Calculated properties

A Bi-for-Si substitution in GaLiO6Si2 (space group C2/c) (1/8 substitution) was studied in SOGGA, where its net spin moment of the cell equals 1 μB and its largest spin moment on one atom equals 0.214 μB.
An Ag-for-Fe substitution in FeGeK2Te4 (space group I-42m) (1/4 substitution) was studied in HISS, where its net spin moment of the cell equals 13 μB and its largest spin moment on one atom equals 3.913 μB.